Calculations on Hf3Zr3Ge2Si in P-62m with DFT (LDA) (remark: doubtful: it includes the strain energy of another functional's geometry) yield a formation energy per atom of -0.69 eV atom⁻¹.